First-principles data

Formula; Space group; Method; Result
FrVS3; P-1, no. 2; r2SCAN+rVV10; "electron density of states mass 7.9 m_e; effective density of conduction states at 300 K 5.6e+20 per cm³; distance to the next conduction band of its spin 0.00 eV; hole mass 2.1 m_e; hole density of states mass 3.2 m_e; effective density of valence states at 300 K 1.4e+20 per cm³"
YZnInTe3; P2_1/m, no. 11; r2SCAN+rVV10; "electron density of states mass 0.48 m_e; effective density of conduction states at 300 K 8.3e+18 per cm³; distance to the next conduction band 0.33 eV; hole mass 0.41 m_e; hole density of states mass 0.85 m_e; effective density of valence states at 300 K 2e+19 per cm³"
RaPbSi2O6; Cmcm; r2SCAN meta-GGA; "electron density of states mass 1.3 m_e; effective density of conduction states at 300 K 3.8e+19 per cm³; distance to the next conduction band 0.28 eV; hole mass 3.5 m_e; hole density of states mass 8.4 m_e; effective density of valence states at 300 K 6.1e+20 per cm³"
Ca3Cr2Si3O12 garnet; -; r2SCAN+U; "electron density of states mass 29 m_e; effective density of conduction states at 300 K 3.9e+21 per cm³; distance to the next conduction band of its spin 0.00 eV; hole mass 8.2 m_e; hole density of states mass 10 m_e; effective density of valence states at 300 K 8e+20 per cm³"
Cs4LiPu3O12; Fmm2, no. 42; r2SCAN meta-GGA; "electron density of states mass 7.2 m_e; effective density of conduction states at 300 K 4.9e+20 per cm³; distance to the next conduction band of its spin 0.00 eV; hole density of states mass 15 m_e; effective density of valence states at 300 K 1.5e+21 per cm³; distance to the next valence band of its spin 0.03 eV"
Na4Pm3ErS8; R-3m, no. 166; r2SCAN meta-GGA; "electron density of states mass 0.69 m_e; effective density of conduction states at 300 K 1.4e+19 per cm³; distance to the next conduction band 0.05 eV; hole mass 1.3 m_e; hole density of states mass 3.2 m_e; effective density of valence states at 300 K 1.4e+20 per cm³"
Cs2CeP2S7; C2, no. 5; r2SCAN+rVV10; "electron density of states mass 7.7 m_e; effective density of conduction states at 300 K 5.4e+20 per cm³; distance to the next conduction band of its spin 0.01 eV; distance to the conduction bottom of the other spin 0.50 eV; hole density of states mass 14 m_e; effective density of valence states at 300 K 1.3e+21 per cm³"
AsSeI; P21/c; r2SCAN+rVV10; "electron density of states mass 0.88 m_e; effective density of conduction states at 300 K 2.1e+19 per cm³; distance to the next conduction band 0.00 eV; hole mass 2.1 m_e; hole density of states mass 3.4 m_e; effective density of valence states at 300 K 1.6e+20 per cm³"